DFT results

Within HSE06-D3(BJ) on r2SCAN+rVV10 geometries, a parallel bilayer of GaSe-type AlS on H-MoTe2 sliding from AbA BccB to AbA CaaC stacking (stacking notation starts at the bottom, capitals mark anions, common in-plane lattice imposed on the layers) (remark: not checked against measurements) is found to have a change in the electrostatic potential jump, upper minus lower vacuum of 0.5 mV and a 2D switchable OOP polarization (half the absolute change in dipole moment per area) of 0.002 pC/m. Within HSE06-D3(BJ) on r2SCAN+rVV10 geometries, a bilayer of WSSe (S-W-Se from the bottom) on WSe2 sliding from AbA BcB to AbA CaC stacking (stacking notation starts at the bottom, capitals mark anions, common in-plane lattice imposed on the layers) (remark: not checked against measurements) is found to have a change in the electrostatic potential jump, upper minus lower vacuum of 103.8 mV and a 2D switchable OOP polarization (half the absolute change in dipole moment per area) of 0.460 pC/m. a parallel-oriented WS$_2$ bilayer during a lateral shift of its top layer from AbA BcB to AbA CaC stacking (biaxial strain ε = +2%, site order: bottom to top, uppercase = anion) was studied in HSE06-D3(BJ) on r2SCAN+rVV10 geometries (remark: not checked against measurements), where its change in the electrostatic potential jump, upper minus lower vacuum equals 106.6 mV and its 2D switchable OOP polarization (half the absolute change in dipole moment per area) equals 0.472 pC/m. Within optB86b-vdW, antiparallel BL HfSe$_2$ in the AbC AcB → AbC BaC sliding transition (biaxial strain ε = -4%, site order: bottom to top, uppercase = anion) (remark: not checked against measurements; rough, as the gap is nearly or fully closed) is found to have a change in the electrostatic potential jump, upper minus lower vacuum of -27.6 mV and a 2D switchable OOP polarization (half the absolute change in dipole moment per area) of 0.122 pC/m. antiparallel BL ZrSe$_2$ in the AbC AcB → AbC BaC sliding transition (biaxial strain ε = -4%, site order: bottom to top, uppercase = anion) was studied in optB86b-vdW (remark: not checked against measurements; rough, as the gap is nearly or fully closed), where its change in the electrostatic potential jump, upper minus lower vacuum equals -42.6 mV and its 2D switchable OOP polarization (half the absolute change in dipole moment per area) equals 0.188 pC/m. Within HSE06-D3(BJ) on r2SCAN+rVV10 geometries, antiparallel BL PtSe$_2$ in the AbC AcB → AbC BaC sliding transition (compressed along the stacking direction at 2 GPa, stacking written bottom first, anions in caps) (remark: not checked against measurements) is found to have a change in the electrostatic potential jump, upper minus lower vacuum of -242.1 mV and a 2D switchable OOP polarization (half the absolute change in dipole moment per area) of 1.072 pC/m. an antiparallel bilayer of WS2 on MoS2 sliding from AbA BaB to AbA CbC stacking (stacking notation starts at the bottom, capitals mark anions, common in-plane lattice imposed on the layers) was studied in HSE06-D3(BJ) on r2SCAN+rVV10 geometries (remark: not checked against measurements), where its change in the electrostatic potential jump, upper minus lower vacuum equals -1.8 mV and its 2D switchable OOP polarization (half the absolute change in dipole moment per area) equals 0.008 pC/m. antiparallel BL HfS$_2$ in the AbC AcB → AbC BaC sliding transition (compressed along the stacking direction at 1 GPa, stacking written bottom first, anions in caps) was studied in HSE06-D3(BJ) on r2SCAN+rVV10 geometries (remark: not checked against measurements), where its change in the electrostatic potential jump, upper minus lower vacuum equals -52.6 mV and its 2D switchable OOP polarization (half the absolute change in dipole moment per area) equals 0.233 pC/m.